{"compound": "Nb2VW", "space_group": "Fm-3m", "method": "DFT (PBEsol)", "volume per atom [A^3/atom]": 15.9}
{"compound": "PtS6Sn2", "space_group": "C2/m, #12", "system": "two-dimensional crystal, number of layers: 2", "method": "mBEEF", "electron affinity [eV]": 4.98}
{"compound": "GeIn4S3", "space_group": "Pmmn, #59", "method": "optPBE-vdW", "electronic DOS in a window of about ±0.4 eV centered on the Fermi energy [states/eV per atom]": 0.252}
{"compound": "GeNi2Sr", "space_group": "R-3m, #166", "system": "(11-20) surface, slab thickness = 8.2 Å", "method": "HISS", "work function φ [eV]": 3.33}
{"compound": "HfPtRhZn", "space_group": "I-4m2, #119", "system": "neutral Pt antisite on the Zn site, relative to the pure elements, supercell of 32 atoms", "method": "PET-MAD-S 1.6 (machine-learned potential)", "E_f [eV]": -0.29}
{"compound": "Ge2IrPt", "space_group": "P21/m, #11", "system": "(001) surface, slab thickness = 18.6 Å", "method": "HSE06 hybrid DFT", "remark": "doubtful: it includes the strain energy of another functional's geometry", "γ_surf [J m-2]": 1.71}
{"compound": "BiBrMnS2", "space_group": "C2/m, #12", "method": "HSE06 hybrid DFT", "remark": "not the ground state", "theoretical bandgap energy [eV]": 2.18}
{"compound": "La2O2Sn3Y4", "space_group": "I4/mmm, #139", "system": "(101) surface, slab thickness = 13.7 Å", "method": "r2SCAN meta-GGA", "γ_surf [J m-2]": 1.00}
{"compound": "ordered GaTe0.5Se0.375S0.125", "space_group": "P1, #1", "system": "Cd replacing Ga (site 3 of 8), 1-in-16 replacement", "method": "r2SCAN+D3(BJ)", "remark": "doubtful: the moment doesn't fit the electron count, so bands are partly filled on this k-mesh", "cell spin magnetic moment [μ_B]": 0.557, "largest local spin magnetic moment μ_spin [μ_B]": 0.040}
{"compound": "MgAg6Al", "space_group": "P4/mmm", "system": "Cd substituting for Al, 1 in 4", "method": "DFT-LDA", "remark": "doubtful: it includes the strain energy of another functional's geometry", "substitutional energy [eV]": 0.23}
{"compound": "InNbTi2", "space_group": "P4/mmm, #123", "system": "(110) surface, slab thickness = 7.1 Å", "method": "HSE06 hybrid DFT", "remark": "doubtful: it includes the strain energy of another functional's geometry", "γ_surf [J m-2]": 1.93}
{"compound": "Ru3Si2V", "space_group": "P4/mmm, #123", "system": "neutral Ru antisite on the Si site, relative to the pure elements, supercell of 24 atoms", "method": "DFT (PBEsol)", "E_f [eV]": 2.87}
{"compound": "P2-CoNaO2", "space_group": "P63/mmc, #194", "method": "r2SCAN meta-GGA", "volume per atom [A^3/atom]": 9.3}
{"compound": "ordered In0.6Ga0.4N", "space_group": "Imm2, #44", "system": "neutral missing In atom (site 2 of 2), 30 atoms/cell", "method": "HISS", "theoretical largest Eg near the Fermi energy [eV]": 1.946, "theoretical HOMO-LUMO gap [eV]": 1.946, "cell spin magnetic moment [μ_B]": 3, "largest local spin magnetic moment μ_spin [μ_B]": 0.756}
{"compound": "BaBr2HgO2Pb", "space_group": "Cm, #8", "system": "(010) surface, slab thickness = 10.3 Å", "method": "HSE06 hybrid DFT", "⟨dNN⟩ [Å]": 2.437, "z_max − z_min of the slab's atomic positions [Å]": 9.420, "shortest interatomic contact [Å]": 1.970}
{"compound": "GaHf6Sb2", "space_group": "P-62m, #189", "system": "(10-10) surface, slab thickness = 6.5 Å", "method": "r2SCAN meta-GGA", "electronic DOS in a window of about ±0.2 eV centered on the Fermi energy [states/eV per atom]": 1.042}
{"compound": "AlCo2U2", "space_group": "P4/mbm, #127", "system": "(100) surface, slab thickness = 3.5 Å", "method": "r2SCAN meta-GGA", "remark": "doubtful", "γ_surf [J m-2]": 1.65}
{"compound": "ordered Si0.5Ge0.25Sn0.25", "space_group": "Pmm2, #25", "system": "B replacing Si (next to 2 Ge and 2 Si), doped with 12.5% boron and biaxially strained by +1.5% in the (001) plane (tetragonal {001})", "method": "DFT (PBEsol)", "cell parameter a [Å]": 4.117, "unit-cell edge length b [Å]": 4.142, "unit cell dimension c [Å]": 5.553, "average distance from the impurity site to the 4 nearest atoms [Å]": 2.190, "relative change in volume per atom [%]": -2.731}
{"compound": "Sc7Y", "space_group": "Fm-3m, #225", "system": "Zr replacing Y, 1-in-4 replacement", "method": "DFT-LDA", "remark": "doubtful: it includes the strain energy of another functional's geometry", "substitutional energy [eV]": -0.27}
{"compound": "AsTaTe", "space_group": "Immm, #71", "system": "(001) surface, slab thickness = 6.4 Å", "method": "r2SCAN+SOC", "remark": "doubtful", "electronic DOS in a window of about ±0.2 eV centered on the Fermi energy [states/eV per atom]": 0.572}
{"compound": "CdMgSe3Zn", "space_group": "P63mc, #186", "system": "(10-10) surface, slab thickness = 10.8 Å", "method": "HISS", "electron affinity [eV]": 3.72}
{"compound": "AlO3Y", "space_group": "Pnma, #62", "method": "DD-RSH-CAM", "theoretical largest Eg near the Fermi energy [eV]": 9.105, "theoretical HOMO-LUMO gap [eV]": 9.105}
{"compound": "Pd2Au6Al", "space_group": "C2/m", "system": "(110) surface, 5.8 Å film", "method": "PET-OMat-S (machine-learned potential)", "γ_surf [J m-2]": 0.94}
{"compound": "ordered In0.2Al0.8P", "space_group": "I-4, #82", "system": "Se replacing P (next to 4 Al), 1-in-15 replacement", "method": "r2SCAN meta-GGA", "cell parameter a [Å]": 8.778, "unit cell dimension c [Å]": 5.594, "average distance from the impurity site to the 4 nearest atoms [Å]": 2.539, "relative change in volume per atom [%]": 0.460}